{"compound": "Zr2N2O(1 0 1)", "space_group": "I4/mmm, No. 139", "system": "film 11.3 angstroms in thickness", "method": "GAM", "remark": "doubtful: it includes the strain energy of another functional's geometry", "surface energy σ [J m-2]": 0.83}
{"compound": "CoNi5In2", "space_group": "I4/mmm, No. 139", "method": "PBEsol", "E_form [eV/atom]": 0.00}
{"compound": "HfZr2Se3Te3", "space_group": "Cm, No. 8", "method": "rVV10", "electronic density of states near the Fermi level (within about 0.2 eV) [states/eV per atom]": 0.213, "GH [GPa]": 18.79, "polycrystalline Young's modulus (Hill) [GPa]": 46.43, "Poisson's ratio νH in the Hill approximation": 0.236}
{"compound": "TiCo7", "space_group": "Fm-3m, No. 225", "system": "neutral Ti vacancy, 32 atoms/cell", "method": "r2SCAN+rVV10", "remark": "doubtful", "electronic density of states near the Fermi level (within about 0.4 eV) [states/eV per atom]": 0.752, "spin polarization near the Fermi level [%]": -62.08, "M_tot per cell [Bohr magnetons]": 45.03, "largest local spin magnetic moment μ_spin [Bohr magnetons]": 2.018}